Crystal, Space group, Method, Energy of formation [eV/atom], experimental value
PbO, #198, r²SCAN+rVV10, -1.2, PbO (phase not stated): formation enthalpy -217.32 kJ/mol (298.15 K)
GaSrLiN2, #156, DFT-r2SCAN, -0.7, -
Co3YSi2, #191, DFT-PBE, -0.7, -
PtRbCsAs2, #87, DFT-r2SCAN, -0.6, -
Cs4Cu3O4, I4/mmm, r²SCAN+rVV10, -0.9, -
AgLuEuS3, #12, DFT-r2SCAN, -1.8, -
Sr2PuRuO6, I4/m, DFT-r2SCAN, -2.7, -
SnRuEr, #189, DFT-PBE, -0.5, -
Pt2NiY, #166, DFT-r2SCAN, -0.9, -
Tl2TeCl6, #225, HSEsol, -0.8, -
RuPtK2O6, #74, DFT-r2SCAN, -1.2, -
orthorhombic CsPbCl3, Pnma, DFT-r2SCAN, -1.8, -